First-principles data

Ga$_{6}$In$_{2}$Te$_{3}$Se$_{5}$ [P3m1, #156], 2 GPa
functional: vdW-DF-cx
harmonic average of the effective mass of holes over crystal directions: 0.096 m0

ZrHfBa$_{2}$O$_{6}$ [P4/mmm, #123], 4.5 GPa
functional: GLLB-SC
remark: doubtful
harmonic average of the effective mass of holes over crystal directions: 1.453 m0

monoclinic ZrLi$_{2}$O$_{3}$
functional: RPBE
remark: doubtful
harmonic average of the effective mass of holes over crystal directions: 1.500 m0

BiSbO$_{4}$ [Cmmm, #65], -0.8% (001) biaxial strain
functional: r²SCAN+SOC
harmonic average of the effective mass of holes over crystal directions: 0.684 m0

WSnO$_{5}$ [I4mm, #107], constrained to the TiWO$_{5}$ lattice
functional: PBEsol
remark: doubtful
harmonic average of the effective mass of holes over crystal directions: 1.398 m0

AlIn$_{3}$P$_{2}$As$_{2}$ [Cm, #8], -2% (001) biaxial strain
functional: PBEsol
harmonic average of the effective mass of holes over crystal directions: 0.114 m0
E$_{strain}$: 7.002 meV per atom
average of the two in-plane principal stresses (tension taken as positive): -2.231 GPa

Cs2LaYZn2Te6 [C2/m], +2% uniaxial strain along [001]
functional: PBE
harmonic average of the effective mass of holes over crystal directions: 0.428 m0
E$_{strain}$: 2.137 meV per atom
longitudinal stress in uniaxial tension (+) or compression (−): 0.883 GPa

Ga$_{3}$Sc$_{2}$YN$_{6}$ [Cm, #8]
functional: LDA
harmonic average of the effective mass of holes over crystal directions: 0.718 m0

Al$_{2}$BiLaO$_{6}$ [P4/mmm, #123]
functional: PBEsol
remark: doubtful
harmonic average of the effective mass of holes over crystal directions: 1.228 m0

ZrPbO$_{3}$ [I4/m, #87]
functional: mBJ
harmonic average of the effective mass of holes over crystal directions: 1.259 m0

Y2O2Te [I4/mmm]
functional: revPBE
harmonic average of the effective mass of holes over crystal directions: 0.417 m0

NbCrO$_{4}$ [Cmcm, #63]
functional: PBEsol
remark: not the ground state; doubtful
harmonic average of the effective mass of holes over crystal directions: 2.190 m0

α-LiGaO2 [R-3m], +2.4% uniaxial strain along [11-20]
functional: PBEsol
remark: doubtful
harmonic average of the effective mass of holes over crystal directions: 1.606 m0

Al$_{8}$P$_{7}$As [Cm, #8], +2% (010) biaxial strain
functional: PBEsol
remark: doubtful
harmonic average of the effective mass of holes over crystal directions: 0.371 m0

ScSi$_{2}$TaO$_{8}$ [I$\bar{4}$m2, #119], uniaxially strained by +2% along [001]
functional: PBE
harmonic average of the effective mass of holes over crystal directions: 2.368 m0
E$_{strain}$: 4.863 meV per atom
longitudinal stress in uniaxial tension (+) or compression (−): 7.084 GPa

defect chalcopyrite Ga$_{2}$ZnS$_{4}$, +2% (001) biaxial strain
functional: PBEsol
harmonic average of the effective mass of holes over crystal directions: 0.476 m0
E$_{strain}$: 3.056 meV per atom
average of the two in-plane principal stresses (tension taken as positive): 1.255 GPa

SnSi$_{5}$C$_{6}$ [Cm, #8], +2.4% (001) biaxial strain
functional: GFN1-xTB (tight binding)
harmonic average of the effective mass of holes over crystal directions: 0.961 m0
E$_{strain}$: 14.02 meV per atom
average of the two in-plane principal stresses (tension taken as positive): 7.973 GPa

Ge$_{3}$SiO$_{8}$ [C2, #5], +2% (001) biaxial strain
functional: PBEsol
harmonic average of the effective mass of holes over crystal directions: 2.815 m0
E$_{strain}$: 1.263 meV per atom
average of the two in-plane principal stresses (tension taken as positive): 0.891 GPa

Al$_{2}$NP [P$\bar{6}$m2, #187]
functional: r2SCAN
remark: doubtful: the gap is so narrow that the bands may be inverted
harmonic average of the effective mass of holes over crystal directions: 0.082 m0

Ge$_{3}$Si$_{3}$N$_{8}$ [P31c, #159]
functional: r2SCAN
harmonic average of the effective mass of holes over crystal directions: 1.398 m0

AlInO$_{3}$ [C2/m, #12]
functional: PBE
remark: doubtful
harmonic average of the effective mass of holes over crystal directions: 0.825 m0

SnSiC$_{2}$ [P3m1, #156]
functional: WC
harmonic average of the effective mass of holes over crystal directions: 0.464 m0

AlInN$_{2}$ [P3m1, #156]
functional: PBEsol
harmonic average of the effective mass of holes over crystal directions: 0.398 m0

MoSnO$_{5}$ [P2$_{1}$/m, #11]
functional: rev-vdW-DF2
remark: doubtful
harmonic average of the effective mass of holes over crystal directions: 2.955 m0